Computed values

DFT (r2SCAN) run on Ca₃PdIn₃Ga₂ (space group P6̄2m) finished: E_form = -0.62 eV/atom
G₀W₀@r2SCAN run on RuAsTe (space group P21/c), start: r²SCAN finished: minimum direct gap from r²SCAN-based G₀W₀ = 1.61 eV, energy of the minimum direct gap above Eg in r²SCAN-based G₀W₀ = 0.24 eV
DFT (r2SCAN) run on W2ReN3 (space group P4/mmm) finished: E_form = -0.36 eV/atom
hybrid DFT (HSE06) run on Lu2MgZrO6 (space group Cmc21) finished: calculated minimum direct band gap = 5.73 eV, ρ_calc = 7.72 g/cm^3, decomposition energy (negative if stable) = 60 meV atom⁻¹